DFT-PBEsol gives La$_2$PdSn in P4/mmm, No. 123 a density of states within about 0.4 eV of the Fermi level of 0.885 states/eV per atom, a shear modulus (Hill average) of 19.18 GPa, a Young's modulus (Hill average) of 51.94 GPa, a highest zone-centre vibration of the computed cell of 176.5 cm⁻¹, a Poisson's ratio (Hill average) of 0.354 and a longitudinal speed of sound in a polycrystal of 3.246 km/s.

DFT-PBEsol gives MgSc3O in Pm-3m (+4.5% shear strain between [110] and [001]) (remark: without LO-TO splitting) a highest zone-center phonon of 422 cm⁻¹.

DFT (r2SCAN) gives zinc-blende BeSe in F-43m (-1.5% biaxial strain in the (001) plane) a volume of 17 Å³ per atom.

DFT (LDA) gives AuAg3Te2 in R32 (remark: doubtful) an electron effective mass of 0.29 electron masses.

vdW-DF2 gives Rb2LiIrI2Br4 in C2/m (remark: doubtful) a hole mass (harmonic mean over directions) of 2.342 m_e.

hybrid DFT (HSE06) gives Cd$_2$Ag$_3$ in Immm, No. 71 (uniaxial strain ∥ [001]: -4.5%) (remark: without LO-TO splitting) a highest zone-center phonon of 142 cm⁻¹.

DFT (r2SCAN) gives antiperovskite AgMn3N in No. 221 (remark: not the ground state) a formation energy of -0.3 eV per atom.

DFT (r2SCAN) gives Mo$_3$Rh$_2$Pt in P3m1, No. 156 a volume of 15 Å³ per atom.

rSCAN predicts that ordered In$_{0.5}$Al$_{0.25}$Ga$_{0.25}$Se in Cm, No. 8 (remark: doubtful: it includes the strain energy of another functional's geometry) has an energy of mixing from InAlSe2 and InGaSe2 in the Cm structure of 1.482 meV/atom.

HSE12s+SOC gives BaPt$_4$Ga in F-43m, No. 216 a volume of 19 Å³ per atom.

DFT-PBEsol gives LaSc$_3$O$_6$ in R-3, No. 148 a lowest optical phonon at the zone centre (negative if imaginary) of 77.79 cm⁻¹, a mean electronic relative permittivity of 4.503, a mean lattice thermal conductivity at 300 K of 4.461 W/(m K), a lattice thermal conductivity across the c axis at 300 K of 4.976 W/(m K), a mean lattice thermal conductivity at 300 K with a single isotope of each element of 4.461 W/(m K) and a long-wavelength refractive index (mean over directions) of 2.122.

MACE-MPA-0 (machine-learned potential) predicts that LaYGaAl in Amm2 (remark: without LO-TO splitting) has a highest zone-center phonon of 225 cm⁻¹.

DFT (r2SCAN) gives Mo$_5$Pt in Cmmm, No. 65 (lattice fixed to that of V$_5$Pt) a mean distance to the nearest neighbour of 2.533 Å and a mean distance from the Mo site to its first shell of neighbours of 2.744 Å.

DFT-PBEsol gives Zn4S3Se in I4/mmm a lowest optical phonon at the zone centre (negative if imaginary) of 41.67 cm⁻¹.

HSEsol predicts that Rb$_2$HfCl$_2$I$_4$ in C2/m, No. 12 has a calculated smallest direct gap of 3.290 eV and a hole mass (harmonic mean over directions) of 1.148 m_e.

PET-OMAD-S+D3(BJ) (machine-learned potential) gives KLi$_2$Bi in Pmmn, No. 59 a formation energy of -0.5 eV per atom.